Task: estimate the r²SCAN+rVV10 result for Bi3SnPd4Sr2 (P-4m2, No. 115).
Answer: electrons per atom (filled shells, Pd 4d) 9.4, band centre from the Fermi level (filled shells, Pd 4d) -3.11 eV, electrons per atom (filled shells, Sn 5s) 1.6, band centre from the Fermi level (filled shells, Sn 5s) -7.33 eV, electrons per atom (filled shells, Sn 5p) 2.9 and band centre from the Fermi level (filled shells, Sn 5p) -2.80 eV

Q: What does DFT-r2SCAN give for Mo5C2 (C2/c, No. 15)?
A: The permittivity at 633 nm (ε1) is 3.1 and the permittivity at 633 nm (ε2) is 29.

Task: estimate the DFT-r2SCAN result for TaTi2Ge6 (C222, No. 21).
Answer: mean Bader basin volume (Ti) 10.5 Å³, mean Bader basin volume (Ta) 15.2 Å³ and mean Bader basin volume (Ge) 17.7 Å³

Q: What does DFT-r2SCAN give for Mg5LaGe2 (Immm, No. 71)?
A: The states at the Fermi level is 0.33 per eV per atom.

Q: What does r²SCAN+rVV10 give for Pr4As3 (I-43d, No. 220)?
A: The field gradient Vzz (As) is 5.92 ×10²¹ V/m², the field gradient's asymmetry (As) is 0.00, the quadrupole coupling size (As) is 44.5 MHz and the highest NQR line (As) is 22.3 MHz.

Task: estimate the DFT-r2SCAN result for Rh4La2P3 (I-4m2, No. 119).
Answer: plasma frequency 2.11 eV, rms Fermi velocity 3.38 ×10⁵ m/s, resistivity times mean free path 38.2 ×10⁻¹⁶ Ω m², lowest plasma frequency 1.18 eV, highest plasma frequency 2.45 eV and resistivity times mean free path along best axis 28.8 ×10⁻¹⁶ Ω m²

Q: What does DFT-r2SCAN give for Al2Cu15La2 (R-3m, No. 166)?
A: The nearest neighbours (Cu–Cu) is 2.46 Å, the nearest neighbours (Al–Al) is 2.60 Å and the nearest neighbours (La–Cu) is 3.07 Å.

Q: What does DFT-r2SCAN give for AuPd3Ba4 (Pmm2, No. 25)?
A: The plasma frequency is 2.79 eV, the rms Fermi velocity is 4.68 ×10⁵ m/s, the resistivity times mean free path is 32.3 ×10⁻¹⁶ Ω m², the lowest plasma frequency is 2.56 eV, the highest plasma frequency is 2.98 eV and the resistivity times mean free path along best axis is 30.1 ×10⁻¹⁶ Ω m².

Task: estimate the DFT-HSE06 result for NaNdSe2O8 (I-4m2, No. 119) (remark: 4f levels left out).
Answer: theoretical band gap 5.8 eV

Q: What does DFT-r2SCAN give for HfZrTiNi2Pd2As4 (Pm)?
A: The states at the Fermi level per eV per atom of its element (As 4p) is 0.063.

Q: What does r²SCAN+U give for CaCdCoF6 (P-31c)?
A: The electrons per atom (filled shells, Cd 4d) is 10, the band centre from the valence band top (filled shells, Cd 4d) is -6.39 eV, the electrons per atom (filled shells, Co 3d) is 7.1, the band centre from the valence band top (filled shells, Co 3d) is -2.04 eV, the electrons per atom (filled shells, F 2p) is 5.8 and the band centre from the valence band top (filled shells, F 2p) is -3.49 eV.

Task: estimate the DFT-r2SCAN result for Ir2CoTi (P4/mmm, No. 123).
Answer: mean spins with what they induce (Co) 1.31 μB

Q: What does DFT-r2SCAN give for LaPtCu (P63/mmc)?
A: The shear modulus is 17.6 GPa, the Young's modulus is 49.9 GPa, the Poisson ratio is 0.41, the density is 10.2 g/cm³, the hydrostatic bulk modulus is 90.4 GPa and the universal anisotropy index is 1.2.

Task: estimate the DFT-r2SCAN result for Au5Ag6Pd (C2/m, No. 12).
Answer: nearest neighbours (Ag–Ag) 2.86 Å, nearest neighbours (Ag–Au) 2.87 Å, nearest neighbours (Au–Au) 2.87 Å and nearest neighbours (Pd–Au) 2.87 Å

Task: estimate the r²SCAN+rVV10 result for BiSr2Se4 (Pbam, No. 55).
Answer: interband ε2 (0.5 eV) 9.5, interband ε2 (0.75 eV) 12, interband ε2 (1 eV) 8.8, interband ε2 (1.25 eV) 5.2, interband ε2 (1.5 eV) 2.7 and interband ε2 (2 eV) 1.4

Q: What does r²SCAN+rVV10 give for HfSrTe3 (C2/m, No. 12)?
A: The distance to the next valence band is 0.00 eV.

Q: What does r²SCAN+rVV10 give for AlRb2CsSb2 (Ibam, No. 72)?
A: The energy above hull is 23 meV/atom, the cohesive energy is 2.51 eV/atom, the density is 3.80 g/cm³ and the formation energy with spin-orbit coupling is -0.551 eV/atom.

Task: estimate the r²SCAN+U result for InCu2F6 (P-1, No. 2).
Answer: mean Bader charge (Cu) 1.14 e, mean Bader charge (In) 2.21 e and mean Bader charge (F) -0.75 e

Task: estimate the r²SCAN shifted to the HSE06 gap result for RbAuSe2O8 (P-1, No. 2).
Answer: refractive index at long wavelengths 1.86, electronic permittivity 3.45, refractive index at 589 nm 1.91, birefringence at long wavelengths 0.261, birefringence at 589 nm 0.314 and Abbe number 21

Q: What does DFT-r2SCAN give for T′-CuLa2O4 (I4/mmm, No. 139)?
A: The field gradient Vzz (La) is -2.23 ×10²¹ V/m², the field gradient's asymmetry (La) is 0.00, the quadrupole coupling size (La) is 11.1 MHz, the highest NQR line (La) is 2.38 MHz, the field gradient Vzz (Cu) is -3.89 ×10²¹ V/m² and the field gradient's asymmetry (Cu) is 0.00.

Task: estimate the DFT-r2SCAN result for Ti3MoNi (Cmcm).
Answer: resistivity times mean free path along worst axis 28.5 ×10⁻¹⁶ Ω m²

Q: What does DFT-r2SCAN give for Al7Ag5Sr (Imm2, No. 44)?
A: The nearest neighbours (Ag–Al) is 2.64 Å, the nearest neighbours (Al–Al) is 2.64 Å, the nearest neighbours (Ag–Ag) is 2.74 Å and the nearest neighbours (Sr–Al) is 3.26 Å.

Task: estimate the DFT-r2SCAN result for B2 TlLi.
Answer: theoretical band gap with spin-orbit coupling 0.00 eV

Task: estimate the DFT-r2SCAN result for PtRh2V (Amm2, No. 38).
Answer: absorption of a small sphere in water (400 to 700 nm) 5.8 μm²/μm³ and absorption of a small sphere in water (700 to 1350 nm) 2.1 μm²/μm³